Simulation summary

Crystal & Space group & System & Theory & DOS within ~0.4 eV of EF [states/eV per atom] \\
\hline
Sc4BiSb2 & I-42d & neutral H interstitial, 28-atom cell & r²SCAN+SOC & 0.879 \\
Ga5AlN5As & Cm & - & HSE06 & 0.027 \\